{"formula": "Sb2Se2Te", "sg": "R-3m", "case": "Ru atom occupying a Sb lattice site, 1 in 14", "xc": "rVV10", "computed gap between filled and empty levels [eV]": 0.000}
{"formula": "Sn2Pt2S5Se3", "sg": "P3m1", "case": "neutral Se on the Pt site (next to 6 S), 36-atom cell", "xc": "rev-vdW-DF2", "computed gap between filled and empty levels [eV]": 0.035}
{"formula": "Ru3Sn7", "sg": "Im-3m", "case": "Fe atom occupying a Sn lattice site (7-fold site), 1 in 28", "xc": "HSE06", "remark": "doubtful", "computed gap between filled and empty levels [eV]": 0.128, "net spin moment of the cell [μB]": 4}
{"formula": "La2FeSnO6", "sg": "R-3", "xc": "HSE12s", "remark": "not the ground state", "computed gap between filled and empty levels [eV]": 3.684, "largest spin moment on one atom [μB]": 3.649}
{"formula": "Ti2Si5C7", "sg": "R3m", "case": "N substituting for C (site 6 of 7), 14.3% N", "xc": "HSE06", "computed gap between filled and empty levels [eV]": 0.000}
{"formula": "SiO2 (silica)", "sg": "Pnnm", "case": "N atom occupying an O lattice site (site 1 of 3), 3.12% N", "xc": "DD-RSH-CAM", "computed gap between filled and empty levels [eV]": 7.301, "net spin moment of the cell [μB]": 1, "largest spin moment on one atom [μB]": 0.641}
{"formula": "HfZr2Ni4Bi4", "sg": "Fmm2", "case": "neutral missing Bi atom (4-fold site), 33-atom cell", "xc": "rVV10", "computed gap between filled and empty levels [eV]": 0.000}
{"formula": "KSb2Se4", "sg": "P-1", "case": "neutral Se on the Sb site (5-fold site), 28-atom cell", "xc": "r2SCANh", "computed gap between filled and empty levels [eV]": 0.829, "net spin moment of the cell [μB]": 1, "largest spin moment on one atom [μB]": 0.306}
{"formula": "beta-NiB4O7", "case": "Ge atom occupying a B lattice site (site 2 of 2), 6.25% Ge", "xc": "PBE0-1/3", "computed gap between filled and empty levels [eV]": 1.782, "net spin moment of the cell [μB]": 7, "largest spin moment on one atom [μB]": 1.798}
{"formula": "GaAl2P3", "sg": "P3m1", "case": "neutral missing P atom (next to 3 Al and 1 Ga), 24-atom cell", "xc": "HSE06+D3(BJ)", "computed gap between filled and empty levels [eV]": 0.000}
{"formula": "HfS3 (hafnium trisulfide)", "sg": "P2_1/m", "case": "In atom occupying a S lattice site (site 1 of 3), 4.17% In", "experimental value": "undoped HfS3 (ZrSe3 type, P21/m): optical gap = 2.8 eV (optical absorption)", "xc": "r2SCAN+rVV10", "computed gap between filled and empty levels [eV]": 0.000, "computed widest gap near the Fermi level [eV]": 0.252}
{"formula": "InGa3P2As2", "sg": "R3m", "case": "Ge atom occupying a P lattice site (next to 3 Ga and 1 In), 1 in 8", "xc": "GAM", "computed gap between filled and empty levels [eV]": 0.000}
{"formula": "SrCa3O4", "sg": "Pm-3m", "case": "Bi substituting for Sr, 1 in 4", "xc": "DD-RSH-CAM", "computed gap between filled and empty levels [eV]": 0.000}
{"formula": "stannite-type Cu2HgSnS4", "case": "Pb atom occupying a Hg lattice site, 1 in 4", "xc": "LDA", "computed gap between filled and empty levels [eV]": 0.000}
{"formula": "C40 tungsten disilicide", "case": "Sr atom occupying a W lattice site, 1 in 9", "xc": "PBEsol", "computed gap between filled and empty levels [eV]": 0.000}
{"formula": "BaHfAs2O8", "sg": "P-3", "case": "Bi substituting for As, 16.7% Bi", "xc": "r²SCAN", "computed gap between filled and empty levels [eV]": 2.342}